Simulation summary

When Ni3RhPt2 (space group P2/m) is calculated with DFT (r2SCAN), the shear modulus μ is 99 GPa and the Young's modulus of elasticity is 260 GPa.